Within r2SCAN ΔSCF on r2SCAN+rVV10 geometries, a Cl atom (bonded to Cl) of intact adsorbed Cl2 on bare GaAs(110) (coverage 0.74 per nm²) (remark: not checked against measurements; at best metastable, as a reacted form is lower) is found to have an initial-state part of the Cl 2p3/2 shift (relative to Cl bonded to Cl in gaseous Cl2) of -2.15 eV.